{"compound": "trigonal Hf2Bi2N", "space_group": "P-3m1, no. 164", "system": "(0001) facet, slab: large", "method": "RPBE", "RPBE ΔE_ads(*O) [eV]": 2.41}
{"compound": "monoclinic Cs2ZnSnSe4", "space_group": "C2/c, no. 15", "method": "r²SCAN+rVV10", "shear modulus [GPa]": 11, "modulus of elasticity [GPa]": 28}
{"compound": "monoclinic Pd3Bi4", "space_group": "C2/m, no. 12", "method": "r²SCAN", "density ρ [g/cc]": 11.57, "energy above the convex hull of competing phases [meV atom⁻¹]": 17, "cohesive energy of the solid [eV atom⁻¹]": 3.31, "density of states at the Fermi energy [per eV per atom]": 0.38}
{"compound": "Ba7MgIr8F48", "space_group": "P1", "method": "HSE", "calculated band-gap energy [eV]": 1.91}